Calculated properties

product complex of the gas-phase abstraction Ru(C2H5)Cp(CO)2 + F → Ru(CH3CH)Cp(CO)2 + HF, calculated as a doublet
functional: ωB97X-D3(BJ)
r(C–H) of the scissile bond: 1.83 angstrom
C–H Mayer BO (bond cleaved in the reaction): 0.17
F–H distance (bond formed in the reaction): 0.96 angstrom
F-H Mayer bond order (bond formed by the reaction): 0.86

reaction Ti(CH3)2Cp2* + H* → Ti(CH3)2(Cp)* + CpH* on N/Ti-terminated TiN(100)
functional: harmonic transition-state theory on RPBE//rev-vdW-DF2
remark: only an estimate, as no saddle converged
log₁₀(k1/s⁻¹), forward step, per site with θ = 1 for each adsorbed reactant, T = 200 °C: -13.9
log₁₀(k1/s⁻¹), forward step, per site with θ = 1 for each adsorbed reactant, T = 300 °C: -9.3
log₁₀(k1/s⁻¹), forward step, per site with θ = 1 for each adsorbed reactant, T = 400 °C: -6.0
log10(k_rev/s⁻¹) at 300 °C, per site at unit coverages: -8.1

bare Al(111), F atom (bonded to C; one of 6 alike) of intact adsorbed hexafluoroacetylacetone (enol), coverage 0.91 per nm²
functional: RPBE ΔSCF on r2SCAN+rVV10 geometries
remark: not checked against measurements; the hole is probably overscreened in this small cell
core-level F 1s binding-energy shift (relative to F bonded to C in gaseous Hhfac, a mean over 6 such atoms, after adding the adsorbate-free surface's work function): -2.05 eV

F dopant at the O site of amorphous In-Ga-O with cation ratio In:Ga = 1:5, at an O site with original Ga–O bond lengths of 1.84, 1.84 and 1.92 Å
functional: HSE06 (relaxed in HSE06)
remark: a learned potential made the glass; not checked against measurements; one site in one model; one of its charges may have a lower form; it settled at another place or with other bonds; includes a lasting rearrangement of the glass
trap depth Ec − Et (+/-): -0.52 eV

amorphous multicomponent oxide with In, Ga and Zn cations in a mole ratio of 5:1:3, O atom (bonded to 3 In and 1 Zn; 1.85 Å from the defect) at an O vacancy (charge +2; the missing O was bonded to 2 In and 2 Zn; nearest metals In at 2.1 Å, Zn at 2.4 Å, In at 2.5 Å, Zn at 2.7 Å and Zn at 2.9 Å)
functional: DFT-r2SCAN
remark: not checked against measurements; a learned potential made the glass; includes a lasting rearrangement of the glass; without the cell's charged background, about 0.2 eV higher per unit of positive charge; with the core hole its sign may differ
initial-state oxygen 1s core-electron binding energy minus its mean value in the film without defects: 0.11 eV
O 1s BE shift (initial state only, same atom, defective minus pristine): 0.23 eV

the gas-phase protolysis Hf(N(CH3)2)4 + HCOOH → Hf(N(CH3)2)3(HCOO) + HN(CH3)2
functional: ωB97X-D3(BJ)
ΔSr(T = 298 K, P = 1 bar): -14.1 J/(mol K)
zero-point energy correction to the reaction enthalpy: 7.1 kJ mol⁻¹

indium gallium oxide (amorphous, 1 In per 2 Ga), O atom (bonded to 3 In and 1 Ga; 2.65 Å from the defect) at interstitial H (charge -1; as H on metal; nearest metals In at 1.8 Å, Ga at 2.3 Å, Ga at 2.5 Å, In at 3.0 Å and In at 3.1 Å)
functional: DFT-r2SCAN
remark: such values missed their lab check; a learned potential made the glass; usually not the lowest form at this charge; the sign means little, as η is near 1
C_Q (e²qQ/h) of ¹⁷O: -2.49 MHz
quadrupolar asymmetry: 0.96

Ta at the Σ7 (111) twist grain boundary in fcc Cu, one solute atom per 1.16 nm²
functional: RPBE
remark: the same calculation in r2SCAN missed its lab check
segregation energy at the preferred site with respect to the substitutional position in bulk Cu (negative = exothermic): -0.23 eV

indium gallium oxide (amorphous, 2 In per 1 Ga), Ga atom (bonded to 5 O; 3.27 Å from the defect) at interstitial H (charge +1; as a hydroxyl; nearest metals In at 2.6 Å, In at 2.8 Å, In at 2.8 Å, Ga at 3.3 Å and In at 3.6 Å)
functional: HSE06 on r2SCAN geometries
remark: such values missed their lab check; a learned potential made the glass
⁷¹Ga quadrupole coupling constant (C_Q): 21.9 MHz

3C-silicon carbide, Fe substituting for C, defect charge +3, 2S = 3, off-center Fe (vacancy-interstitial-like geometry), phonon-carrier scattering not included
functional: r2SCAN + T-matrix and Boltzmann transport
remark: this method missed its lab check on dopants that give free carriers; the defect's scattering is probably a little low; leaves out scattering by the defect's spin or reorientation; may not be converged in the phonon mesh
defect concentration at which κ_latt(300 K) is 10% below its defect-free value: 2.1e+18 cm^-3
defect concentration at which κ_latt(300 K) is 50% below its defect-free value: 3.7e+19 cm^-3

the aqueous cleavage of the Ga-N bond of Ga(OH)2(H2O)-NHGa(OH)2(H2O) (a cluster model of GaN) by H2SO4, 3 further explicit waters, etchant at 1 mol/L, its parts already together, a path on which the metal first binds the new group
functional: r2SCAN-D4/SMD//B3LYP-D4
remark: this method missed its lab check; the change with temperature is unreliable; the metal has fewer neighbors than in many solids, so may react far more easily than its film; the metal may hold too few waters; ωB97M-V's barriers on metals are below measured ones; forms with a further bridge, which can be much lower, were left out
log10 of the per-bond transition state theory rate in s⁻¹ at 80 °C with 1 M preformed etchant complex: 0.9
log10 of the per-bond transition state theory rate in s⁻¹ at 160 °C with 1 M preformed etchant complex: 3.3

*CH₃CH₂I → *CH₃CHI + *H on Ru(0001) predosed with iodine to 4.9 atoms nm⁻², lateral cell area: 1.02 nm²
functional: optB88-vdW//rev-vdW-DF2
remark: not checked against measurements
ΔEr (each adsorbed species calculated separately): 0.43 eV

lone Ru adatom at a step of Au(100) whose edge runs along a close-packed row
functional: RPBE
remark: the adatom is metastable, as it's lower once it enters or rearranges the surface
energy at the lower step edge relative to the terrace: -0.124 eV

Si-N bond breaking by aqueous N(CH₃)₄⁺/OH⁻ etchant in the Si nitride model cluster Si(NH₂)₂(OH)-NH₂, microsolvated by 3 additional H2O, c(preassociated etchant) = 1 mol/L, associative path
functional: ωB97M-V/SMD//B3LYP-D4
remark: this method missed its lab check
reactant-complex free energy at 25 °C, referenced to the free reactants: 2.0 kJ mol⁻¹
relative Gibbs energy of TS1 (Si-O bond forming and H transfer, 25 °C, separated reactants taken as zero): 61.0 kJ mol⁻¹
Gibbs free energy at 25 °C of adduct intermediate Int1 referenced to the infinitely separated reactants: 25.3 kJ mol⁻¹
Gibbs energy ΔG of transition state 2 (transfer of hydrogen) relative to the infinitely separated reactants at 25 °C: 36.4 kJ mol⁻¹
Gibbs energy ΔG of the 2nd intermediate (addition complex) relative to the infinitely separated reactants at 25 °C: 3.5 kJ mol⁻¹
Gibbs free energy of TS3 (Si-N bond cleavage and H transfer) relative to the separated reactants at 25 °C: 5.1 kJ mol⁻¹

SiH₂I₂* on Si-terminated C54-TiSi₂(111) with 1.7 preadsorbed C₆H₆* per nm², lateral cell area: 1.82 nm²
functional: rev-vdW-DF2
remark: an adsorbate has partly split; an adsorbed state may be short-lived; it may split as it lands
net Bader charge of the adsorbate: -0.66 e
adsorption-induced work function shift Δφ: 0.23 eV
highest harmonic vibrational frequency of the adsorbate: 2148 1/cm

HfO₂/SiO₂ dielectric stack on the (001) surface of Si₀.₇₅Ge₀.₂₅ constrained in plane to the Si lattice constant, Si atom (bonded to 2 O at 1.62 to 1.63 Å and 2 Ge at 2.36 Å; bonded to the added O; 0.4 Å into the Si0.75Ge0.25 from the Si0.75Ge0.25/SiO2 interface at the channel's lower face) at a Si dangling bond (backed by two Ge and one O) with added OH (charge 0; 0.4 Å into the amorphous SiO2 from the Si0.75Ge0.25/SiO2 interface at the channel's lower face) in a stack
functional: r2SCAN ΔSCF on HSE06 geometries
remark: atoms' shifts narrowly missed their lab check; one small model of the interface; the alloy is an ordered stand-in; the frozen core made Si's shifts 12% too large in test molecules
change in the same atom's Si 2p binding energy on introducing the defect: 0.49 eV

Al(CH₃)₂ClI* → Al(CH₃)₂I* + Cl* step on a η2-CuAl(001) slab with Al/Cu termination, Miller indices referred to axes b < c < a
functional: harmonic transition-state theory on RPBE//rev-vdW-DF2
log10 of the forward rate constant in s⁻¹ at 200 °C: 5.2
log10 of the forward rate constant in s⁻¹ at 300 °C: 6.5
log10 of the forward rate constant in s⁻¹ at 400 °C: 7.4
log10(k_rev/s⁻¹) at 300 °C, per site at unit coverages: 5.7

one additional B atom incorporated in an amorphous Al₆₀Ti₄₀ matrix, in one cell, at the highest saddle of the easiest endless path, with nearby atoms Al 2.13, Al 2.18, Ti 2.23, Ti 2.46, Ti 2.55, Ti 2.58 Å away, without zero-point energy
functional: PBEsol on rescaled r2SCAN geometries
remark: not checked against measurements; a site's energy may be too low, if the glass itself settled; a most stable site has a host atom moved to another place, and a lower one may have been missed; a learned potential made the glass
diffusion activation energy: 2.28 eV

CHCHCHCHCH adsorbed on the Rh (100) facet
functional: optB88-vdW//rev-vdW-DF2
remark: the same calculation in rev-vdW-DF2 missed its lab check
formation energy relative to CH₄(g) and H₂(g): 3.84 eV

M-phase (P21/c) Hf₀.₅Zr₀.₅O₂ (001) film with 6 layers of metal ions and vacuum on both sides, Hf and Zr on alternating planes, 2×1 lateral cell, bare faces, 2 Gd_Hf + 1 V_O in each 53 Å² cell, dopants in the outermost cation plane of the face that had the lower vacuum level prior to doping
functional: r2SCAN on r2SCAN+rVV10 geometries
remark: the same calculation in r2SCAN+rVV10 missed its lab check
segregation energy relative to the film center (negative if favorable): -0.706 eV per Gd

wurtzite gallium nitride, Ag substituting for Ga, charge -1, spin 1/2, about C3v symmetry, nucleus: N with 3 Ga at 1.92 to 1.93 Å and 1 Ag at 2.14 Å, with the most spin
functional: DD-PBE0 on HSE06 geometries
a_iso(¹⁴N): 29.3 MHz
¹⁴N anisotropic hyperfine constant b (A∥ = a + 2b): 19.4 MHz
quadrupolar coupling constant CQ for nitrogen-14: 2.09 MHz
spin density integrated over the atom's Voronoi cell: 0.388 electrons

amorphous In-Ga-Zn oxide (In:Ga:Zn = 2:3:1), O atom (neighbours Ga at 1.81 Å (which has 4 O), Ga at 1.87 Å (4 O), Zn at 1.92 Å (4 O); 2.65 Å from the defect) at an O vacancy (charge 0; the missing O was bonded to 1 In, 2 Ga and 1 Zn; nearest metals In at 1.6 Å, Ga at 1.7 Å, Ga at 2.3 Å, Zn at 2.8 Å and Ga at 3.4 Å)
functional: DFT-r2SCAN
remark: not checked against measurements; a learned potential made the glass; with the core hole its sign may differ
initial-state oxygen 1s core-electron binding energy minus its mean value in the film without defects: 0.51 eV
O 1s BE shift (initial state only, same atom, defective minus pristine): 0.41 eV

HF attack on a GeF₃-OSiH₃ cluster representing oxidized SiGe with Ge–O bond rupture in aqueous medium, explicit solvation by 3 further H2O, 1 mol dm⁻³ etchant, by an associative mechanism
functional: PBE0-D3(BJ)/SMD//B3LYP-D4
remark: this method missed its lab check; the change with temperature is unreliable
base-10 logarithm of the per-bond Eyring rate in s⁻¹ at 80 °C and an etchant concentration of 1 mol L⁻¹: 6.7

gallium zinc oxide (amorphous, 5 Ga per 1 Zn), O atom (bonded to 3 Ga; 2.73 Å from the defect) at an O vacancy (charge 0; the missing O was bonded to 2 Ga and 1 Zn; nearest metals Ga at 1.6 Å, Ga at 1.7 Å, Zn at 2.6 Å, Ga at 3.0 Å and Ga at 3.3 Å)
functional: DFT-r2SCAN
remark: not checked against measurements; a learned potential made the glass; with the core hole its sign may differ
initial-state oxygen 1s core-electron binding energy minus its mean value in the film without defects: 0.40 eV
O 1s BE shift (initial state only, same atom, defective minus pristine): 0.00 eV